Calculated properties

According to PBE0-D3(BJ)//ωB97X-D3(BJ), the splitting of a free CoOI₂ molecule into neutral CoOI and I fragments (remark: not checked against measurements; a ground state's spin is unsure; an electronic state is unsure) has a bond cleavage energy at 0 K of 0.82 eV.
At the PBE0-D3(BJ)//ωB97X-D3(BJ) level, the gas-phase dissociation BCl2(NEt2) → BCl(NEt2) + Cl (remark: not checked against measurements) shows a bond cleavage energy at 0 K of 5.09 eV.
According to ωB97M-V//ωB97X-D3(BJ), the gas-phase dissociation SiMe2(NEtMe) → SiMe(NEtMe) + CH3 (remark: not checked against measurements) has a bond cleavage energy at 0 K of 1.95 eV.
At the B2GP-PLYP-D3(BJ)//ωB97X-D3(BJ) level, the gas-phase dissociation WOF4(OMe2) → WOF4 + Me2O (remark: not checked against measurements) shows a bond cleavage energy at 0 K of 0.98 eV.
At the ωB97M-V//ωB97X-D3(BJ) level, the gas-phase dissociation AlCl2(StBu) → AlCl2 + StBu (remark: not checked against measurements) shows a bond cleavage energy at 0 K of 3.90 eV.
At the r2SCAN-D4//ωB97X-D3(BJ) level, the splitting of a free ReO₂Cl₃ molecule into neutral ReOCl₃ and O fragments (remark: not checked against measurements) shows a bond cleavage energy at 0 K of 4.93 eV.
According to PBE0-D3(BJ)//ωB97X-D3(BJ), the gas-phase dissociation SbH(NHMe)2 → SbH(NHMe) + NHMe (remark: not checked against measurements) has a bond cleavage energy at 0 K of 2.32 eV.
At the ωB97M-V//ωB97X-D3(BJ) level, the gas-phase dissociation MnCl(CO)2 → Mn(CO)2 + Cl (remark: not checked against measurements) shows a bond cleavage energy at 0 K of 4.52 eV.
According to ωB97M-V//ωB97X-D3(BJ), the reaction BCl₂(NH₂)(g) → BCl₂(g) + NH₂(g) (remark: not checked against measurements) has a bond cleavage energy at 0 K of 5.87 eV.
According to CCSD(T)//ωB97X-D3(BJ), the gas-phase dissociation GeClI → GeI + Cl (remark: not checked against measurements) has a bond cleavage energy at 0 K of 3.88 eV.
At the ωB97M-V//ωB97X-D3(BJ) level, the splitting of YBr(g) into atomic yttrium and atomic bromine (remark: not checked against measurements; includes a large, rough spin-orbit shift; an atom's spin-orbit lowering may be too small) shows a bond cleavage energy at 0 K of 4.44 eV.
At the PBE0-D3(BJ)//ωB97X-D3(BJ) level, the gas-phase dissociation B(vinyl) → B + C2H3 (remark: not checked against measurements) shows a bond cleavage energy at 0 K of 4.21 eV.